{"formula": "α-cristobalite SiO2(101) slab bearing 4.9 single silanols (≡Si-OH) per square nanometer of surface", "case": "band of the O-C stretch of CH2 bonded to C and O (mixed with the rock of CH3 bonded to C; the 2nd highest in wavenumber of 3 such; one mode per cell) at the reacting site after the step O-H* + Hf(OEt)4 → O-Hf(OEt)3* + EtOH, 1.6 nm² cell", "xc": "DFT-PBEsol", "remark": "such values missed their lab check in r2SCAN+rVV10; the product may have lower forms", "harmonic frequency [cm^-1]": 1112}